crystal, case, functional, remark, specific resistance added to the clean boundary's [fΩ m²], specific resistance [fΩ m²], mean electron reflection probability (incident from the (3 -4 0) grain) [%], mean electron reflection probability (incident from the (2 -11 10) grain) [%], Landauer conductance per area [×10¹⁵ S/m²]
S interstitial at the asymmetric Σ75 (3 -4 0)/(2 -11 10) grain boundary in bcc Mo (52.2°), "position 1 in the MLIP stability order of 93 sites (most stable = 1), coverage of 0.67 solute atoms per nm²", LAK + Landauer transport, the same calculation in r2SCAN missed its lab check on pure metals' clean boundaries, 0.021, 1.02, 54.0, 53.3, 0.5264